Relaxed structures from a DFT study of aniline adsorbed on fluorinated bixbyite In2O3(111), with 10.1 F per nm²

They can include metastable forms and reference structures, such as a clean host or a free molecule. Learned potentials proposed many of the starting structures, and made any amorphous part.

A slab (C6F18H7In48NO63), relaxed in r2SCAN+rVV10 with the first 40 atoms held:
143
Lattice="14.3236 0 0 -7.1618 12.4046 0 0 0 30" pbc="T T F"
O -0.072 6.263 5
O 1.769 9.211 5
O -1.705 9.331 5
O 3.417 6.011 5.369
O -3.668 6.436 5.37
O 0.243 12.359 5.369
O 10.505 0.03 5.508
O 8.788 2.981 5.468
O 1.933 3.287 5.507
O 5.347 3.3 5.468
O 7.343 6.12 5.468
O 9.039 9.083 5.508
In -0.003 8.268 5.784
In 6.966 1.944 5.857
In 9.152 5.06 5.857
In 5.36 5.396 5.857
In -1.804 5.543 5.966
In 3.259 8.071 5.965
In -1.462 11.191 5.966
In 10.611 2.016 6.104
In 3.6 2.203 6.105
In 1.517 5.307 6.093
In 7.268 8.181 6.105
In -3.327 8.433 6.094
In 1.802 11.065 6.093
In 0.326 2.225 6.333
In -5.4 11.005 6.333
In 5.066 11.575 6.333
O 1.904 0.682 6.372
O 12.775 1.308 6.37
O 6.798 10.41 6.373
O 5.116 0.781 6.595
O 11.085 4.04 6.595
O 5.277 7.579 6.595
O -0.346 4.232 6.854
O 3.665 9.989 6.854
O -3.326 10.585 6.854
O 1.596 7.308 7.069
O -1.633 7.364 7.07
O 0.03 10.133 7.069
O 7.256 2.202 7.914
O 8.808 5.151 7.921
O 5.41 5.048 7.951
O 10.547 1.813 8.21
O 3.446 2.366 8.202
O 7.463 8.192 8.233
O 1.977 11.603 8.346
O 1.914 4.91 8.37
O -3.925 8.288 8.368
O 0.305 2.001 8.509
O -5.612 11.151 8.49
O 5.31 11.68 8.469
In 5.353 1.286 8.749
In 12.575 1.352 8.779
In 10.503 4.041 8.755
In 5.603 7.087 8.804
In 6.863 10.199 8.826
In 2.059 0.861 8.871
In 7.146 4.077 8.96
In 0.018 4.185 8.992
In -3.591 10.302 8.973
In 3.558 10.326 8.973
In 8.73 1.154 9.086
In 1.765 6.978 9.115
In 8.928 6.951 9.144
In -2.062 7.391 9.125
In 0.25 10.474 9.137
In 3.779 4.256 9.187
O -1.957 3.407 9.536
O 5.177 9.054 9.527
O -3.241 12.331 9.513
O -0.276 6.34 9.611
O -1.595 9.476 9.572
O 6.849 0.088 9.653
O 10.793 5.93 9.795
O 3.787 6.472 9.765
O 1.816 9.047 9.751
O 5.528 3.053 9.926
O 7.125 5.938 9.917
O 8.918 3.257 9.961
O 12.724 0.936 10.89
O 1.766 0.816 10.978
O 7.175 10.471 10.969
O 3.712 10.802 11.041
O 9.08 0.823 11.131
O 3.147 3.637 11.081
O 0.096 4.051 11.143
O -3.837 10.168 11.135
O 8.794 7.527 11.233
F 1.743 6.338 11.305
O -2.002 7.475 11.556
F 5.866 7.509 11.623
O 0.126 10.564 11.567
In -1.643 2.968 11.668
In -1.745 9.508 11.739
In -3.667 12.264 11.721
In 0.073 0.037 11.84
In 7.143 0.221 11.845
F 5.272 5.154 11.774
In -0.334 6.166 11.808
In 5.351 9.568 11.782
In 3.787 6.571 11.921
In 1.984 9.62 11.923
O 5.21 0.967 12.044
In 4.917 3.015 12.043
In 7.383 5.931 12.016
In 10.542 6.464 11.965
In 10.884 0.208 12.068
In 9.107 2.939 12.078
F 7.076 3.582 12.072
In 8.778 9.4 12.159
F -2.148 4.977 12.415
In 1.658 3.605 12.482
O 9.234 5.003 12.501
F 0.392 8.127 12.52
O 3.611 8.509 12.532
O 11.005 2.235 12.636
F -0.018 2.008 12.919
F -5.443 11.445 13.012
F 5.533 11.627 12.974
F -2.283 10.962 13.086
F 6.99 9.207 13.234
F 2.378 11.329 13.224
F 7.968 1.509 13.29
F 3.064 5.191 13.318
F -4.095 8.242 13.284
F 2.852 2.188 13.366
F 0.428 5.089 13.465
F 6.656 6.019 13.878
N 5.186 3.61 14.204
H 5.618 4.544 14.179
H 4.234 3.712 14.542
H 4.553 1.121 14.91
C 5.954 2.739 15.059
C 5.5 1.453 15.32
H 7.491 4.202 15.362
C 7.162 3.19 15.576
C 6.279 0.602 16.092
C 7.933 2.33 16.347
H -1.231 12 16.291
C 7.5 1.034 16.6
H 8.878 2.675 16.748
H 8.108 0.364 17.193

A slab (C6F18H7In48NO63), relaxed in r2SCAN+rVV10 with the first 40 atoms held:
143
Lattice="14.3236 0 0 -7.1618 12.4046 0 0 0 30" pbc="T T F"
O -0.072 6.263 5
O 1.769 9.211 5
O -1.705 9.331 5
O 3.417 6.011 5.369
O -3.668 6.436 5.37
O 0.243 12.359 5.369
O 10.505 0.03 5.508
O 8.788 2.981 5.468
O 1.933 3.287 5.507
O 5.347 3.3 5.468
O 7.343 6.12 5.468
O 9.039 9.083 5.508
In -0.003 8.268 5.784
In 6.966 1.944 5.857
In 9.152 5.06 5.857
In 5.36 5.396 5.857
In -1.804 5.543 5.966
In 3.259 8.071 5.965
In -1.462 11.191 5.966
In 10.611 2.016 6.104
In 3.6 2.203 6.105
In 1.517 5.307 6.093
In 7.268 8.181 6.105
In -3.327 8.433 6.094
In 1.802 11.065 6.093
In 0.326 2.225 6.333
In -5.4 11.005 6.333
In 5.066 11.575 6.333
O 1.904 0.682 6.372
O 12.775 1.308 6.37
O 6.798 10.41 6.373
O 5.116 0.781 6.595
O 11.085 4.04 6.595
O 5.277 7.579 6.595
O -0.346 4.232 6.854
O 3.665 9.989 6.854
O -3.326 10.585 6.854
O 1.596 7.308 7.069
O -1.633 7.364 7.07
O 0.03 10.133 7.069
O 7.261 2.199 7.915
O 5.419 5.05 7.947
O 8.813 5.157 7.922
O 10.552 1.806 8.209
O 3.441 2.366 8.194
O 7.463 8.19 8.234
O 1.912 4.913 8.361
O -3.923 8.294 8.377
O 1.981 11.602 8.357
O 0.301 2.002 8.505
O -5.614 11.144 8.485
O 5.311 11.676 8.472
In 5.354 1.277 8.747
In 10.515 4.048 8.748
In 12.577 1.35 8.779
In 5.607 7.082 8.805
In 6.862 10.194 8.828
In 2.057 0.856 8.857
In 7.152 4.074 8.964
In 0.021 4.183 8.995
In -3.594 10.312 8.98
In 3.558 10.321 8.975
In 8.736 1.154 9.092
In 1.769 6.976 9.116
In 8.931 6.953 9.15
In -2.055 7.397 9.129
In 0.248 10.468 9.138
In 3.779 4.258 9.165
O -1.954 3.405 9.54
O 5.175 9.048 9.534
O -3.245 12.339 9.518
O 6.863 0.084 9.649
O -0.272 6.34 9.617
O -1.602 9.483 9.578
O 10.802 5.934 9.799
O 3.792 6.468 9.765
O 1.812 9.043 9.754
O 5.519 3.049 9.905
O 8.939 3.252 9.944
O 7.13 5.937 9.921
O 1.728 0.786 10.941
O 12.712 0.934 10.896
O 3.133 3.645 11.049
O 7.163 10.457 10.972
O 3.701 10.797 11.048
O 0.103 4.044 11.146
O -3.847 10.193 11.147
O 9.062 0.851 11.172
O 8.797 7.527 11.242
F 1.753 6.324 11.306
O -1.986 7.484 11.568
F 5.864 7.488 11.644
O 0.117 10.554 11.582
In -1.637 2.968 11.671
In -1.778 9.527 11.747
In 0.057 0.025 11.839
In 7.145 0.215 11.839
F 5.276 5.125 11.776
In -0.321 6.163 11.818
In 5.344 9.55 11.781
In -3.699 12.307 11.755
In 3.792 6.543 11.927
In 1.977 9.604 11.929
O 5.227 0.95 12.019
In 4.891 3 12.006
F 7.106 3.585 11.969
In 7.387 5.921 12.024
In 10.554 6.472 11.968
In 10.886 0.203 12.073
In 9.125 2.949 12.06
In 8.775 9.405 12.162
F -2.134 4.98 12.421
In 1.673 3.573 12.481
O 9.25 5.004 12.498
F 0.425 8.105 12.545
O 3.608 8.489 12.527
O 11.008 2.232 12.643
F -0.004 2.006 12.922
F -5.467 11.45 13.02
F 5.522 11.619 12.98
F 2.89 2.024 13.148
F -2.3 10.972 13.112
F 6.988 9.196 13.237
F 2.356 11.337 13.221
F 7.868 1.577 13.345
F 3.104 5.115 13.301
F -4.081 8.258 13.28
F 0.458 5.067 13.466
F 6.654 5.918 13.883
H 6.434 2.763 14.11
N 5.548 3.272 14.147
H 5.775 4.269 14.255
H 5.446 0.748 14.934
C 4.726 2.754 15.204
C 4.772 1.393 15.487
H 3.831 4.649 15.657
C 3.857 3.592 15.889
C 3.928 0.866 16.454
H -3.202 12.21 16.667
C 3.017 3.054 16.857
C 3.044 1.693 17.138
H 2.338 3.707 17.393
H 2.383 1.28 17.89

A slab (C6F18H7In48NO63), relaxed in r2SCAN+rVV10 with the first 40 atoms held:
143
Lattice="14.3236 0 0 -7.1618 12.4046 0 0 0 30" pbc="T T F"
O -0.072 6.263 5
O 1.769 9.211 5
O -1.705 9.331 5
O 3.417 6.011 5.369
O -3.668 6.436 5.37
O 0.243 12.359 5.369
O 10.505 0.03 5.508
O 8.788 2.981 5.468
O 1.933 3.287 5.507
O 5.347 3.3 5.468
O 7.343 6.12 5.468
O 9.039 9.083 5.508
In -0.003 8.268 5.784
In 6.966 1.944 5.857
In 9.152 5.06 5.857
In 5.36 5.396 5.857
In -1.804 5.543 5.966
In 3.259 8.071 5.965
In -1.462 11.191 5.966
In 10.611 2.016 6.104
In 3.6 2.203 6.105
In 1.517 5.307 6.093
In 7.268 8.181 6.105
In -3.327 8.433 6.094
In 1.802 11.065 6.093
In 0.326 2.225 6.333
In -5.4 11.005 6.333
In 5.066 11.575 6.333
O 1.904 0.682 6.372
O 12.775 1.308 6.37
O 6.798 10.41 6.373
O 5.116 0.781 6.595
O 11.085 4.04 6.595
O 5.277 7.579 6.595
O -0.346 4.232 6.854
O 3.665 9.989 6.854
O -3.326 10.585 6.854
O 1.596 7.308 7.069
O -1.633 7.364 7.07
O 0.03 10.133 7.069
O 7.232 2.19 7.915
O 5.441 5.053 7.932
O 8.798 5.154 7.932
O 10.557 1.801 8.211
O 3.44 2.386 8.213
O 7.479 8.169 8.247
O 1.907 4.919 8.363
O -3.94 8.287 8.364
O 1.975 11.597 8.353
O 0.316 1.999 8.501
O -5.608 11.155 8.488
O 5.313 11.67 8.468
In 5.363 1.292 8.734
In 12.585 1.346 8.776
In 10.505 4.032 8.781
In 5.624 7.09 8.796
In 6.874 10.194 8.827
In 2.059 0.852 8.853
In 7.168 4.077 8.942
In 0.01 4.188 8.986
In -3.579 10.293 8.964
In 3.563 10.318 8.976
In 8.732 1.136 9.096
In 3.78 4.306 9.116
In 1.764 6.991 9.115
In -2.093 7.37 9.127
In 0.244 10.467 9.147
In 8.946 6.932 9.204
O -1.936 3.391 9.545
O 5.201 9.046 9.539
O -3.229 12.342 9.48
O -0.286 6.333 9.592
O -1.596 9.457 9.573
O 6.839 0.092 9.67
O 3.811 6.487 9.736
O 1.823 9.049 9.732
O 10.796 5.909 9.783
O 5.482 3.105 9.895
O 8.889 3.177 9.92
O 7.078 5.906 9.973
O 12.797 0.926 10.878
O 1.83 0.894 10.984
O 7.195 10.473 10.958
O 3.732 10.771 11.047
O 0.181 4.046 11.133
O -3.833 10.211 11.104
O 9.073 0.78 11.168
O 3.298 4.179 11.197
F 1.701 6.466 11.302
O 8.858 7.525 11.285
O -2.05 7.457 11.548
O 0.144 10.538 11.539
In -1.575 2.937 11.671
F 5.829 7.382 11.674
In -1.764 9.479 11.744
In -3.62 12.269 11.678
In 0.127 0.044 11.828
In -0.366 6.184 11.771
In 5.342 9.493 11.761
In 7.124 0.186 11.865
In 4.924 3.072 11.95
In 3.779 6.385 11.915
In 1.988 9.556 11.922
O 5.215 1.045 12.033
In 10.917 0.161 12.082
In 9.108 2.837 12.061
F 7.011 3.454 12.117
In 7.404 5.921 12.063
In 10.537 6.437 12.143
In 8.774 9.425 12.149
O 9.202 4.873 12.196
F -2.133 4.926 12.282
O 3.603 8.396 12.447
In 1.702 3.756 12.539
O 11.042 2.185 12.578
F 0.296 8.151 12.56
F 5.372 5.129 12.662
F 0.108 2.053 12.936
F -2.176 11.054 13.004
F -5.425 11.488 12.999
F 5.573 11.658 12.974
F 6.943 9.234 13.196
F 2.414 11.257 13.234
F 3.162 2.469 13.255
F -3.975 8.602 13.279
F 7.924 1.445 13.361
F 0.284 5.118 13.473
F 2.841 5.332 13.489
F 7.689 6.557 13.945
N 10.433 6.197 14.442
H 9.439 6.454 14.523
H -3.334 6.915 14.893
H 8.59 4.364 14.968
C 10.669 4.889 14.979
H -1.524 5.156 15.109
C 9.6 4.016 15.164
C -2.358 4.479 15.263
C 9.838 2.724 15.617
C 12.195 3.187 15.717
H 9.005 2.045 15.75
C 11.136 2.302 15.887
H -1.114 2.872 15.932
H 11.32 1.293 16.234

A slab (C6F18H7In48NO63), relaxed in r2SCAN+rVV10 with the first 40 atoms held:
143
Lattice="14.3236 0 0 -7.1618 12.4046 0 0 0 30" pbc="T T F"
O -0.072 6.263 5
O 1.769 9.211 5
O -1.705 9.331 5
O 3.417 6.011 5.369
O -3.668 6.436 5.37
O 0.243 12.359 5.369
O 10.505 0.03 5.508
O 8.788 2.981 5.468
O 1.933 3.287 5.507
O 5.347 3.3 5.468
O 7.343 6.12 5.468
O 9.039 9.083 5.508
In -0.003 8.268 5.784
In 6.966 1.944 5.857
In 9.152 5.06 5.857
In 5.36 5.396 5.857
In -1.804 5.543 5.966
In 3.259 8.071 5.965
In -1.462 11.191 5.966
In 10.611 2.016 6.104
In 3.6 2.203 6.105
In 1.517 5.307 6.093
In 7.268 8.181 6.105
In -3.327 8.433 6.094
In 1.802 11.065 6.093
In 0.326 2.225 6.333
In -5.4 11.005 6.333
In 5.066 11.575 6.333
O 1.904 0.682 6.372
O 12.775 1.308 6.37
O 6.798 10.41 6.373
O 5.116 0.781 6.595
O 11.085 4.04 6.595
O 5.277 7.579 6.595
O -0.346 4.232 6.854
O 3.665 9.989 6.854
O -3.326 10.585 6.854
O 1.596 7.308 7.069
O -1.633 7.364 7.07
O 0.03 10.133 7.069
O 7.245 2.196 7.921
O 5.429 5.048 7.937
O 8.792 5.149 7.926
O 10.557 1.812 8.216
O 3.435 2.369 8.219
O 7.46 8.169 8.241
O 1.903 4.919 8.365
O -3.933 8.28 8.368
O 1.979 11.613 8.351
O 0.317 1.998 8.512
O -5.603 11.148 8.497
O 5.314 11.675 8.472
In 5.36 1.277 8.73
In 12.587 1.348 8.781
In 10.511 4.03 8.757
In 5.605 7.08 8.804
In 6.87 10.195 8.822
In 2.06 0.844 8.869
In 7.155 4.071 8.947
In 0.009 4.19 8.985
In -3.578 10.285 8.974
In 3.56 10.324 8.975
In 8.739 1.154 9.099
In 3.768 4.295 9.124
In 1.769 6.996 9.123
In -2.073 7.382 9.12
In 0.253 10.487 9.136
In 8.918 6.932 9.152
O 5.193 9.044 9.531
O -3.223 12.322 9.509
O -1.943 3.401 9.554
O -0.28 6.332 9.601
O -1.582 9.471 9.57
O 6.854 0.111 9.679
O 1.817 9.062 9.73
O 10.781 5.911 9.78
O 3.801 6.47 9.76
O 5.472 3.082 9.893
O 8.913 3.237 9.951
O 7.069 5.881 9.984
O 12.791 0.94 10.893
O 1.84 0.864 11.008
O 7.192 10.457 10.959
O 3.742 10.795 11.047
O 0.157 4.051 11.139
O -3.816 10.152 11.14
O 9.1 0.831 11.163
O 3.27 4.142 11.198
O 8.789 7.508 11.216
F 1.696 6.478 11.338
O -2.041 7.457 11.509
O 0.162 10.575 11.541
In -1.588 2.956 11.679
F 5.804 7.36 11.663
In -1.687 9.472 11.739
In 5.339 9.482 11.739
In -3.606 12.229 11.704
In 0.126 0.024 11.83
In -0.368 6.175 11.79
In 7.169 0.223 11.872
In 4.917 3.039 11.94
In 3.773 6.377 11.95
In 1.992 9.592 11.92
F 7.041 3.51 12.039
In 10.521 6.439 11.958
In 10.933 0.188 12.078
O 5.234 1.016 12.074
In 9.134 2.896 12.071
In 7.395 5.904 12.079
In 8.784 9.374 12.148
F -2.167 4.955 12.361
O 3.585 8.409 12.378
In 1.681 3.7 12.534
O 9.24 4.939 12.458
O 11.05 2.213 12.634
F 0.246 8.184 12.555
F 5.328 5.059 12.655
F 0.113 2.048 12.937
F -2.207 10.985 13.041
F -5.42 11.427 13.006
F 5.586 11.667 12.988
F 6.955 9.204 13.186
F 2.372 11.334 13.203
F 3.163 2.434 13.261
F -4.087 8.229 13.269
F 7.947 1.529 13.351
F 0.281 5.1 13.477
F 2.815 5.264 13.514
F 7.313 6.527 13.972
H 5.729 6.825 14.665
H 4.225 5.97 14.845
N 4.716 6.85 14.812
H 2.137 7.028 15.321
C 4.079 7.965 15.258
H 5.864 9.169 15.27
C 4.794 9.165 15.44
C 2.686 7.95 15.477
C 2.033 9.114 15.827
C 4.124 10.318 15.791
H 4.68 11.24 15.914
H 0.96 9.1 15.979
C 2.74 10.31 15.977
H 2.218 11.224 16.228

A slab (C6F18H7In48NO63), relaxed in r2SCAN+rVV10 with the first 40 atoms held:
143
Lattice="14.3236 0 0 -7.1618 12.4046 0 0 0 30" pbc="T T F"
O -0.072 6.263 5
O 1.769 9.211 5
O -1.705 9.331 5
O 3.417 6.011 5.369
O -3.668 6.436 5.37
O 0.243 12.359 5.369
O 10.505 0.03 5.508
O 8.788 2.981 5.468
O 1.933 3.287 5.507
O 5.347 3.3 5.468
O 7.343 6.12 5.468
O 9.039 9.083 5.508
In -0.003 8.268 5.784
In 6.966 1.944 5.857
In 9.152 5.06 5.857
In 5.36 5.396 5.857
In -1.804 5.543 5.966
In 3.259 8.071 5.965
In -1.462 11.191 5.966
In 10.611 2.016 6.104
In 3.6 2.203 6.105
In 1.517 5.307 6.093
In 7.268 8.181 6.105
In -3.327 8.433 6.094
In 1.802 11.065 6.093
In 0.326 2.225 6.333
In -5.4 11.005 6.333
In 5.066 11.575 6.333
O 1.904 0.682 6.372
O 12.775 1.308 6.37
O 6.798 10.41 6.373
O 5.116 0.781 6.595
O 11.085 4.04 6.595
O 5.277 7.579 6.595
O -0.346 4.232 6.854
O 3.665 9.989 6.854
O -3.326 10.585 6.854
O 1.596 7.308 7.069
O -1.633 7.364 7.07
O 0.03 10.133 7.069
O 7.245 2.195 7.926
O 5.432 5.045 7.938
O 8.793 5.149 7.931
O 10.557 1.815 8.22
O 3.436 2.368 8.222
O 7.462 8.17 8.243
O 1.899 4.918 8.37
O -3.934 8.279 8.376
O 1.981 11.612 8.359
O 0.315 1.999 8.517
O -5.601 11.148 8.501
O 5.312 11.673 8.477
In 5.361 1.277 8.728
In 12.587 1.348 8.781
In 10.511 4.03 8.758
In 5.61 7.083 8.79
In 6.871 10.196 8.824
In 2.059 0.843 8.87
In 7.155 4.072 8.948
In 0.005 4.189 8.986
In -3.576 10.286 8.973
In 3.563 10.321 8.975
In 8.74 1.154 9.104
In 3.768 4.294 9.114
In 1.754 6.997 9.115
In -2.077 7.383 9.119
In 0.256 10.487 9.136
In 8.916 6.932 9.157
O 5.196 9.041 9.54
O -3.221 12.322 9.512
O -1.944 3.401 9.563
O -0.289 6.332 9.603
O -1.578 9.47 9.574
O 6.851 0.111 9.686
O 3.796 6.48 9.731
O 1.82 9.059 9.739
O 10.779 5.911 9.791
O 5.469 3.084 9.899
O 8.911 3.239 9.961
O 7.062 5.882 9.99
O 12.791 0.938 10.899
O 1.846 0.87 11.015
O 7.194 10.458 10.967
O -3.812 10.15 11.145
O 3.741 10.783 11.055
O 9.1 0.827 11.171
O 0.158 4.062 11.15
O 3.275 4.169 11.201
O 8.782 7.505 11.227
F 1.689 6.49 11.33
O -2.042 7.462 11.523
O 0.173 10.575 11.553
In -1.587 2.956 11.684
F 5.804 7.357 11.675
In -1.68 9.476 11.739
In 5.344 9.481 11.741
In -3.602 12.227 11.701
In 0.13 0.029 11.834
In -0.373 6.179 11.793
In 7.161 0.225 11.871
In 4.919 3.051 11.944
In 3.77 6.373 11.889
In 2.003 9.581 11.921
In 10.521 6.439 11.964
In 10.936 0.186 12.075
O 5.227 1.026 12.086
In 9.134 2.898 12.076
F 7.036 3.527 12.058
In 7.395 5.904 12.086
In 8.785 9.378 12.15
F -2.163 4.956 12.381
O 3.597 8.393 12.424
In 1.687 3.731 12.543
O 9.237 4.942 12.479
O 11.049 2.212 12.641
F 0.255 8.183 12.573
F 5.318 5.081 12.675
F 0.118 2.058 12.943
F -2.197 10.989 13.044
F -5.421 11.428 13.014
F 5.587 11.668 12.998
F 6.954 9.2 13.199
F 2.401 11.316 13.226
F 3.175 2.493 13.292
F -4.104 8.224 13.284
F 7.942 1.531 13.355
F 0.303 5.121 13.491
F 2.842 5.328 13.52
F 7.275 6.513 13.994
H 5.796 6.723 14.756
H 4.248 5.91 14.853
N 4.797 6.743 15.02
C 4.156 7.875 15.346
H 2.2 6.951 15.361
H 5.953 9.071 15.361
C 2.746 7.876 15.506
C 4.879 9.084 15.5
C 2.093 9.055 15.78
C 4.203 10.25 15.772
H 1.014 9.059 15.884
C 2.809 10.251 15.91
H 4.754 11.178 15.866
H 2.284 11.178 16.1
